Calculations on ordered Zn0.5Cd0.5SnO3 [R3] with HSE06 hybrid DFT yield a calculated direct gap Eg,dir of 2.729 eV.
With HSE06 hybrid DFT, we obtain for MgY2GeO6 [R-3] a calculated direct gap Eg,dir of 6.747 eV.
Calculations on LiInSSe [I2_12_12_1] with GGA-PBEsol yield a calculated direct gap Eg,dir of 1.870 eV.
With HSE06 hybrid DFT, we obtain for Mg2CdBN3 [P6_3/mmc] a calculated direct gap Eg,dir of 0.700 eV.
Calculations on K2InTlI6 [R3] with HISS yield a calculated direct gap Eg,dir of 2.632 eV.
Calculations on CdHg3ZnS5 [R3m] (at 0.5 GPa) with r2SCAN+D3(BJ) yield a calculated direct gap Eg,dir of 0.373 eV.
Calculations on Sc3AsS2Se4 [Cm] (+0.75% uniaxial strain along [010]) with r2SCAN+D3(BJ) yield a calculated direct gap Eg,dir of 1.248 eV.
Calculations on K2ZrTeO6 [Fm-3m] with GGA-PBEsol yield a calculated direct gap Eg,dir of 2.288 eV.
Calculations on RbZnP [P6_3/mmc] (on the lattice of KZnP) with r2SCANh yield a calculated direct gap Eg,dir of 2.052 eV.
With DFT-LDA, we obtain for hafnon (hafnium silicate) (+1% biaxial strain in the (001) plane) a calculated direct gap Eg,dir of 5.683 eV.
Calculations on Tl2PdHgF6 [C2/m] with PBEsol0 yield a calculated direct gap Eg,dir of 3.777 eV.
With HSE06+D3(BJ), we obtain for InSbS3 [C2/m] a calculated direct gap Eg,dir of 1.909 eV.
With HSE03, we obtain for ordered PbS0.25Se0.25Te0.5 [R3m] a calculated direct gap Eg,dir of 0.854 eV and a direction-averaged hole mass mh (harmonic mean) of 0.139 mₑ.
Calculations on ScGaAu2O6 [P2/m] with evGW0@r2SCAN yield a calculated direct gap Eg,dir of 3.018 eV.
With DFT-LDA, we obtain for Ba3PtO4 [I4/mmm] (+1% biaxial strain in the (001) plane) a calculated direct gap Eg,dir of 1.768 eV.
Calculations on CuCNSe [R3m] with HSEsol yield a calculated direct gap Eg,dir of 3.261 eV.
With DSH, we obtain for BeHg2Zn2S5 [R3m] a calculated direct gap Eg,dir of 2.088 eV.
Calculations on In2BaCl2Br2 [C2/m] with SCAN+rVV10 yield a calculated direct gap Eg,dir of 2.861 eV.
Calculations on LiIn2AlCl6 [Fm-3m] with HSE03 yield a calculated direct gap Eg,dir of 4.045 eV.
Calculations on MnAlSi [I4mm] with HSE06 hybrid DFT yield a calculated direct gap Eg,dir of 2.369 eV, a G_VRH of 159.8 GPa, a polycrystalline Young's modulus (Hill) of 376.2 GPa, an elastic stiffness constant C11 of 360.0 GPa, an elastic stiffness constant C12 of 109.7 GPa and an elastic stiffness constant C13 of 124.3 GPa.
Calculations on Ge2Si [I41/amd] (+2% biaxial strain in the (110) plane, other dimensions held) with sX-LDA yield a calculated direct gap Eg,dir of 0.703 eV.
With GGA-PBEsol, we obtain for ordered K1.5Na0.5Se2O5 [Pm] (on the lattice of K3NaS4O10) a calculated direct gap Eg,dir of 1.885 eV.
Calculations on KTlSeS [Ima2] with HSE06 hybrid DFT yield a calculated direct gap Eg,dir of 2.132 eV.
With DD-r2SCANH, we obtain for germanium carbide (GeC) [P4_2/mnm] a calculated direct gap Eg,dir of 3.437 eV.